DFT results

SevenNet-l3i5 (machine-learned potential) run on MgScAlO₄ [No. 160], +1.6% uniaxial deformation along [11-20], cell otherwise fixed finished: energy relative to the unstrained cell = 2.173 meV/atom, uniaxial stress, positive in tension = 3.888 GPa
SCAN run on CaSrZr2O6 [Cmmm] (remark: doubtful: it includes the strain energy of another functional's geometry) finished: energy relative to the Amm2 structure = -44.37 meV/atom
MACE-MPA-0 (machine-learned potential) run on WC-type TaN, ε_biax = -1.2% in the (0001) plane finished: lowest optical phonon at the zone centre (negative if imaginary) = 426.9 cm⁻¹
PET-OMAD-S (machine-learned potential) run on CuAlSiSe₄ [No. 39] finished: shear modulus (Hill average) = 23.28 GPa, Young's modulus (Hill average) = 59.20 GPa, highest zone-centre vibration of the computed cell = 421.4 cm⁻¹, energy relative to the I-4 order = 105.0 meV/atom
WC run on GdYSi4 [I-4m2] finished: density of states within about 0.2 eV of the Fermi level = 0.475 states/eV per atom, spin polarisation near the Fermi level = -13.69 %, largest spin moment on one atom = 6.877 μB
LDA run on B2 CoSi, (111)-plane biaxial strain: +3.6%, cell clamped out of plane finished: magnetic moment = 0.29 μB/atom
PBE run on ScInYN₃ [No. 164], ε_biax = -0.75% in the (0001) plane finished: strain normal to the (0001) plane = 0.375 %
PBE+D3(BJ) run on 2H-WSe₂, ε_biax = -1% in the (0001) plane finished: lattice constant a = 3.245 Å, lattice constant c = 12.82 Å, density = 9.709 g/cm³, mean distance to the nearest neighbour = 2.528 Å, shortest distance from Se to its first shell of neighbours = 2.528 Å, longest distance from Se to its first shell of neighbours = 2.528 Å [experimental value: unstrained WSe2 (P63/mmc): a = 3.28 Å; unstrained WSe2 (hexagonal, P63/mmc): density = 9.2 g/cm³ (298 K)]
PBE run on Cd2ZnTe3 [I-4m2], -3% biaxial strain in the (001) plane finished: volume = 32.7 Å³/atom
SevenNet-0 (machine-learned potential) run on Hf4NbC5 [R-3m] finished: elastic constant C44 = 181.6 GPa
optB88-vdW run on YCd [No. 221] (remark: without LO-TO splitting) finished: highest zone-center phonon = 118 cm-1
PET-OMAD-S (machine-learned potential) run on ScInGaN₃ [No. 8] (remark: without LO-TO splitting) finished: highest zone-center phonon = 661 cm-1